surface step AlH$_2$(acac)* → AlH$_2$* + acac* on the Cu(111) surface, acac: acetylacetonate / optB88-vdW//rev-vdW-DF2 (remark: this method puts whole depositions too far uphill) / ΔE$_{rxn}$ (species adsorbed separately): 1.90 eV
nitrided SiO2 on Si(001), Si atom (bonded to 1 O at 1.64 Å, 1 F at 1.66 Å and 2 Si at 2.33 Å; bonded to the added F; 1.3 Å into the Si from the interface) at a regular Si-Si bond with added F (charge +1; 1.2 Å into the Si from the interface) in a stack / r2SCAN ΔSCF on HSE06 geometries (remark: atoms' shifts narrowly missed their lab check; one small model of the interface; the frozen core made Si's shifts 12% too large in test molecules) / ΔBE(Si 2p) vs. the interior mean of defect-free Si: 2.70 eV
GaN(0001) with three OH and one H$_2$O per four outermost Ga atoms, one on each, surface N atom (bonded to 4 Ga; 2.5 Å below the surface's top heavy atom; one of 12 alike) / HSE06 ΔSCF on r2SCAN+rVV10 geometries (remark: its lab check passed, but had no case like this; the slab has an unscreened polarization field; the surface is metastable, as it has a lower form; the slab's own field lowers the top's lines by roughly 0.2 eV against the substrate's) / N 1s core-level shift with respect to the substrate line: 0.02 eV
amorphous In-Zn oxide (In:Zn = 1:1), O atom (bonded to 2 In and 3 Zn; 3.18 Å from the defect) at an O vacancy holding one H (charge -1; as H on metal; the missing O was bonded to 2 In and 1 Zn; nearest metals In at 1.6 Å, In at 1.8 Å, Zn at 2.3 Å, In at 3.2 Å and In at 3.3 Å) / r²SCAN (remark: such values missed their lab check; a learned potential made the glass; the structure isn't a minimum in HSE06; it may ionize in a larger cell; metals trap two of the electrons, and in HSE06 such forms are almost never as stable as charge +1) / ¹⁷O quadrupole coupling constant (C_Q): -1.95 MHz / EFG tensor asymmetry: 0.86
bixbyite-structure In$_2$O$_3$(111) surface hydroxylated with 3.4 bridge-bonded OH per nm², reaction O-Sn(NMe2)3* + H2O → O-Sn(NMe2)2(OH)* + HNMe2 (co-reactant's ligand exchange; following O-H* + Sn(NMe2)4 → O-Sn(NMe2)3* + HNMe2; the grafted Sn is bonded to one O of the surface), surface supercell of 1.78 nm² / r2SCAN+rVV10 / new Sn-O bond length in the product: 2.02 Å
aluminum nitride, Zr substituting for Al ($\mathrm{Zr_{Al}}$), lowest-energy configuration for each charge state / DD-r2SCAN (remark: not checked against measurements) / transition level ε(−1/0) measured from the VBM: 5.81 eV / dε(0/-1)/dP, referenced to the VBM: 9 meV/GPa / ∂(E$_{CBM}$ − ε(0/-1))/∂P: 34 meV/GPa
reaction Ru(C2H5)Cp(CO)2* → Ru(C2H5)Cp(CO)* + CO* on Ru(0001) precovered with 7.5 H per nm², A = 1.59 nm² / harmonic transition-state theory on optB88-vdW//rev-vdW-DF2 (remark: the same calculation in rev-vdW-DF2 missed its lab check on clean surfaces' barriers; may be too fast, as any rise to the separated fragments isn't counted) / log10 of the forward rate constant in s⁻¹ at 200 °C: 13.0 / log10 of the forward rate constant in s⁻¹ at 300 °C: 13.1 / log10 of the forward rate constant in s⁻¹ at 400 °C: 13.1 / log10 of the reactive sticking probability at 300 °C, assuming no blocking by the layer: 0.0
reaction Al(CH3CH(CH2)CH3)3* → Al(CH3CH(CH2)CH3)2* + CH3CH(CH2)CH3* on Al/Ni-terminated NiAl(110) precovered with 21.9 Ni per nm², A = 1.64 nm² / rev-vdW-DF2 (remark: this method missed its lab check on clean surfaces' barriers; the program warned about an electronic state; no saddle, as the path falls straight to the products; a reactant or product has no intact minimum) / barrier along the proposed path, relative to the gas-phase reactant: -2.77 eV
amorphous Al$_2$O$_3$ with 7.2 OH/nm², full inhibitor layer of imidazole (bound by imidazole → imidazole*), surface cell area 1.11 nm², 1.8 molecules nm⁻² / transition-state theory on optB88-vdW//r2SCAN+rVV10 (remark: r2SCAN+rVV10 missed its lab check on layers' densities and losses; one more molecule would fit; one patch of a glass that a learned potential made; the slab has a lower form) / log10 of the first-order rate constant for molecular desorption in s⁻¹ at 150 °C: 6.0 / log10 of the first-order rate constant for molecular desorption in s⁻¹ at 250 °C: 8.2 / log10 of the first-order rate constant for molecular desorption in s⁻¹ at 350 °C: 9.6 / log10 of the first-order rate constant for molecular desorption in s⁻¹ at 450 °C: 10.6
amorphous phase of In-Ga-Zn-O with 5:1:6 cation stoichiometry, O atom (bonded to 1 In and 2 Zn; 3.46 Å from the defect) at an O vacancy holding one H (charge -1; as H on metal; the missing O was bonded to 3 In; nearest metals In at 1.9 Å, In at 2.2 Å, In at 2.4 Å, In at 2.5 Å and Ga at 3.6 Å) / LAK on r2SCAN geometries (remark: such values missed their lab check; a learned potential made the glass; it may ionize in a larger cell; metals trap two of the electrons, and in HSE06 such forms are almost never as stable as charge +1; includes a lasting rearrangement of the glass; the sign means little, as η is near 1) / ¹⁷O quadrupole coupling constant (C_Q): -3.09 MHz
NiCp2 adsorbed on Ni/Si-terminated NiSi(111) precovered with 2.6 H per nm², A = 1.54 nm² / r2SCAN+rVV10//rev-vdW-DF2 (remark: the same calculation in rev-vdW-DF2 missed its lab check on clean surfaces) / ΔE$_{ads}$ (negative for stable adsorption): -1.37 eV / adsorption energy difference from the bare surface (positive if weaker): 0.40 eV
amorphous phase of In-Ga-Zn-O with 1:2:1 cation stoichiometry, O atom (bonded to 1 In, 1 Ga and 2 Zn; 3.08 Å from the defect) at interstitial H (charge -1; as H on metal; nearest metals Zn at 1.6 Å, In at 1.9 Å, Ga at 2.8 Å, In at 2.9 Å and In at 2.9 Å) / r²SCAN (remark: such values missed their lab check; a learned potential made the glass; usually not the lowest form at this charge) / ¹⁷O quadrupole coupling constant (C_Q): -2.90 MHz / EFG tensor asymmetry: 0.69
aluminum antimonide, P substituting for Sb ($\mathrm{P_{Sb}}$), dopant-favourable growth limit, (Δμ_P, Δμ_Sb) = (-1.46, -0.48) eV with respect to the elements / r2SCAN+rVV10 with HSE06 band edges (remark: not checked against measurements) / defect formation energy at the valence band maximum (q = 0): 0.43 eV / formation energy for E$_F$ in the middle of the band gap: 0.43 eV
the (-221) twin boundary in monoclinic HfO2 / r²SCAN (remark: may depend on the cell's size) / shortest distance between two hafnium atoms: 3.28 Å / shortest Hf–O separation: 1.93 Å / shortest distance between two oxygen atoms: 2.38 Å
isolated neutral Ag–Cs diatomic system, lowest-energy electronic state found / scalar-relativistic r2SCAN / energy of the HOMO with the atoms 0.35 Å apart: -5.70 eV / energy of the HOMO with the atoms 0.4 Å apart: -5.46 eV / energy of the HOMO with the atoms 0.45 Å apart: -4.58 eV / energy of the HOMO with the atoms 0.5 Å apart: -4.29 eV / energy of the HOMO with the atoms 0.6 Å apart: -4.39 eV / energy of the HOMO with the atoms 0.7 Å apart: -3.76 eV
Si(100)-(2×1), with one Cl on each dimer atom, C atom (in C4H12N2Sn; bonded to 3 H and N; one of 4 alike) of reacted Sn(NMe2)4 (split into C4H12Cl2N2Sn (with Cl2 from the slab, with no bond to the surface) and 2 × C2H6N (on Si)), coverage 0.85 per nm² / HSE06 ΔSCF on r2SCAN+rVV10 geometries (remark: its lab check passed, but had no case like this; other products may be lower) / C 1s core ionization energy (relative to the vacuum level of the surface with no adsorbate, calibrated using one experimental peak): 290.95 eV
gas-phase silylation TS for Pt(CH$_3$)$_2$(CO)$_2$ + SiH$_4$ → Pt(SiH$_3$)(CH$_3$)(CO)$_2$ + CH$_4$, S = 0 pathway, step 1 of 2 / ωB97X-D3(BJ) / magnitude of the imaginary vibrational frequency: 258 cm-1 / Pt–H bond length (additional bond between the reactants): 1.73 Å / Pt-H Mayer bond order (extra bond between the reactants): 0.33 / Hirshfeld charge of the first reactant fragment: 0.07 e
interstitial Na in a bond-switching model of normal-density amorphous SiO$_2$, Fermi energy at midgap / r2SCAN+rVV10 on r2SCAN geometries (remark: not checked against measurements; the glass is a bond-switching model) / energetically favoured charge state: 1 e
gas-phase ion-pair formation e⁻ + SnH(NMe2) → Sn(NMe2)⁺ + H⁻ + e⁻ / r2SCAN-D4//ωB97X-D3(BJ) (remark: not checked against measurements) / thermodynamic threshold energy at 0 K: 8.38 eV
clean Co(0001), reaction Ru(EtCp)2 → Ru(EtCp)* + EtCp* (Ru(EtCp)2 = bis(ethylcyclopentadienyl)ruthenium) at a full inhibitor layer of bis(dimethylamino)dimethylsilane (bound by SiMe2(NMe2)2 → SiC6H17N2* + ½ H2; 0.7 per nm²), supercell area of 1.47 nm² / r2SCAN+rVV10 (remark: not checked against measurements; the inhibitors move aside, over an unknown barrier) / energy change of reaction from isolated reactants to adsorbed products: -2.13 eV
La,Y-codoped m-ZrO$_2$ (P21/c), 6.25% La and 6.25% Y per cation site, compensating V_O on 3.12% of O sites, zero external stress, random alloy modelled by one Zr$_{28}$La$_2$Y$_2$O$_{62}$ SQS / HSE06 on r2SCAN+rVV10 geometries (remark: not checked against measurements; the polar phase is strongly distorted) / offset of the highest occupied level from that of the polar Pca2_1 phase, aligned at the anions: -0.12 eV / conduction-band offset relative to the polar Pca21 phase (anion-aligned): 0.03 eV
the reaction CH3CHCH2* → CH3CHCH* + H* on Si-terminated PtSi(011) (axes b < a < c) / harmonic transition-state theory on r2SCAN+rVV10//rev-vdW-DF2 (remark: the same calculation in rev-vdW-DF2 missed its lab check on barriers) / log10 of the forward rate constant in s⁻¹ at 200 °C: -3.9 / log10 of the forward rate constant in s⁻¹ at 300 °C: -0.9 / log10 of the forward rate constant in s⁻¹ at 400 °C: 1.2 / log10 k$_b$ (s⁻¹ per site, unit coverages) at 300 °C: -1.2 / log10 γ at 300 °C, γ = reaction probability per gas-surface collision: -1.4
clean bixbyite Y$_2$O$_3$(111), reaction Y* + SiCl4(g) → [1 Si in Y's place, with 1 Cl adsorbed]* + YCl3(g) at a top Y atom (originally bonded to 5 O), cell area 1.94 nm² / RPBE//r2SCAN+rVV10 (remark: not checked against measurements) / ΔE$_{conv}$: -1.69 eV
loss of one H atom from adsorbed CH$_3$CO to the Ir(111) surface, leaving CH$_2$CO* and H* / r2SCAN+rVV10//rev-vdW-DF2 (remark: not checked against measurements) / ΔE$_{rxn}$ (species adsorbed separately): 0.11 eV
HfZrO4 (Pc), vacancy of O, an ordered alloy, in its lowest form at each charge / HSE06 (remark: not checked against measurements) / ΔE$_f$ (q = +2, E$_F$ = E$_{VBM}$) at a hydrostatic volume change ΔV/V$_0$ = -1.5%: 17 meV / ΔE$_f$ (q = +2, E$_F$ = E$_{VBM}$) at a hydrostatic volume change ΔV/V$_0$ = +1.5%: -29 meV / E$_{form}$(ε$_{biax}$ = -2%) − E$_{form}$(ε$_{biax}$ = 0), (001) plane, q = +2, E$_F$ = E$_V$: -52 meV / E$_{form}$(ε$_{biax}$ = +2%) − E$_{form}$(ε$_{biax}$ = 0), (001) plane, q = +2, E$_F$ = E$_V$: -10 meV / formation energy change ΔE$_{form}$ at the VBM for defect charge +2 (uniaxial stress ∥ [100], -1% strain): 13 meV / formation energy change ΔE$_{form}$ at the VBM for defect charge +2 (uniaxial stress ∥ [100], +1% strain): -19 meV
dried amorphous SiO$_2$ surface exposing strained Si sites (free OH density 1.4 nm⁻²), reaction PH2(tBu) → C4H10P* + H* (by P-H scission, with the H going to the surface's O, opening one of the surface's Si-O bonds; PH2(tBu) = (tert-butyl)phosphine), supercell area of 1.45 nm² / r2SCAN+rVV10 (remark: one patch of a glass that a learned potential made; the slab has a lower form) / newly formed H-O bond length in the product: 0.97 Å / newly formed P-Si bond length in the product: 2.24 Å
elementary step Si(CH3)2* + * → SiCH3* + CH3* on Ni(111) / rev-vdW-DF2 (remark: not checked against measurements) / ΔE$_{rxn}$ (species adsorbed separately): -0.15 eV
OsAl (Pm$\bar{3}$m), Al-rich by 0.2 at.% / RPBE + transition-state theory with r2SCAN vibrations (remark: the same calculation in r2SCAN missed its lab check on diffusion in compounds; uses lower magnetic states in which it wasn't relaxed; a lower path may exist) / Arrhenius activation energy of the Os net-transport diffusion coefficient (not the tracer one) at 300 °C: 3.31 eV / log10 of the mass-transport (non-tracer) diffusion coefficient of Os in cm²/s at 100 °C: -48.2 / log10 of the mass-transport (non-tracer) diffusion coefficient of Os in cm²/s at 300 °C: -32.6 / log10 of the mass-transport (non-tracer) diffusion coefficient of Os in cm²/s at 400 °C: -28.2
gallium arsenide, W substituting for Ga ($\mathrm{W_{Ga}}$), q = +1, S = 2/2, without phonon–carrier scattering, n$_{def}$ = 1×10²⁰ cm⁻³ / PBEsol (partly with r2SCAN force constants) + T-matrix and Boltzmann transport (remark: the same calculation in r2SCAN missed its lab check on dopants that give free carriers; leaves out scattering by the defect's spin or reorientation) / average phonon-defect scattering rate at 0.5 THz due to the mass difference only: 0.041 ns⁻¹ / average phonon-defect scattering rate at 1 THz due to the mass difference only: 1.2 ns⁻¹ / average phonon-defect scattering rate at 1.5 THz due to the mass difference only: 37 ns⁻¹ / average phonon-defect scattering rate at 2 THz due to the mass difference only: 39 ns⁻¹ / average phonon-defect scattering rate at 3 THz due to the mass difference only: 21 ns⁻¹ / average phonon-defect scattering rate at 4 THz due to the mass difference only: 12 ns⁻¹
isolated neutral P–K diatomic system, most stable electronic state found, plus sign indicates excess positive charge on the K side / scalar-relativistic r2SCAN / permanent dipole moment (PDM) at R = 0.45 Å: 0.89 D / permanent dipole moment (PDM) at R = 0.5 Å: 0.96 D / permanent dipole moment (PDM) at R = 0.6 Å: 1.35 D / permanent dipole moment (PDM) at R = 0.7 Å: 3.63 D / permanent dipole moment (PDM) at R = 0.8 Å: 2.99 D / permanent dipole moment (PDM) at R = 0.9 Å: 3.10 D
an isolated pair of neutral Si and I atoms, lowest electronic state found, the interaction energy over the bare nuclei's repulsion / scalar-relativistic r2SCAN (remark: not checked against measurements) / V(r)/[Z₁Z₂e²/(4πε₀r)] at a separation of 0.6 Å: 0.0463 / V(r)/[Z₁Z₂e²/(4πε₀r)] at a separation of 0.7 Å: 0.0330 / V(r)/[Z₁Z₂e²/(4πε₀r)] at a separation of 0.8 Å: 0.0233 / V(r)/[Z₁Z₂e²/(4πε₀r)] at a separation of 0.9 Å: 0.0168 / V(r)/[Z₁Z₂e²/(4πε₀r)] at a separation of 1 Å: 0.0125 / V(r)/[Z₁Z₂e²/(4πε₀r)] at a separation of 1.1 Å: 0.00939
gaseous Pd(acac)2⁻, doublet, anion of: bis(acetylacetonato)palladium / ωB97X-D3(BJ) / q$_{Hirshfeld}$(Pd): 0.48 e / Hirshfeld charge on each acetylacetonato ligand: -0.74 e / Hirshfeld spin population ρ$_{spin}$(Pd): 0.82 / Hirshfeld spin population on each acetylacetonato ligand: 0.09